Computed values

## 2H-moly disulfide (space group P63/mmc)
HSE06 results
computed lowest direct bandgap: 2.12 eV
bandgap calculated with spin–orbit coupling (SOC): 1.44 eV

## LiY4S5 (space group I4/m)
r2SCAN results
visible transmittance T_vis at a film thickness of 10 nm: 85 %
hyperbolic bandwidth: 0.00 eV
absorptive part ε_2 of the interband dielectric function averaged from 800 to 2500 nm: 12

## In2Ga3As3S3 (space group Pmm2)
r²SCAN+rVV10 results
energy above hull (E_hull): 35 meV atom⁻¹
cohesive energy (E_coh): 3.54 eV atom⁻¹
density ρ: 4.69 g/cm^3

## Ba2Ti3Nb4O18 (space group P21/c)
r2SCAN results
electron density-of-states effective mass: 1.6 m_0
effective density of states for electrons at room temperature: 4.9e+19 cm⁻³
E_CB2 − E_CB1: 0.16 eV
m_h*: 12 m_0
hole DOS mass m_dh: 13 m_0
effective density of states for holes at room temperature: 1.2e+21 cm⁻³

## VCuAl (space group P4/nmm)
r2SCAN results
nearest-neighbour spacing d(V–V): 2.43 angstrom
shortest Cu–Al bond length: 2.54 angstrom

## Na3AlS3 (space group P21/c)
r2SCAN results
bulk modulus: 29 GPa

## Mg2FeO4 (space group Cmmm)
r²SCAN+U results
Pugh's ratio B/G: 1.45
longitudinal sound velocity v_L: 8.14 km s⁻¹
transverse wave speed c_T: 4.88 km s⁻¹
mean sound velocity v_m: 5.40 km s⁻¹
Debye temperature θ_D: 742 K
κ_L,min: 2.1 W/m-K

## ScNbZn17 (space group R3m)
r2SCAN results
absorptive part ε_2 of the interband dielectric function averaged from 800 to 2500 nm: 43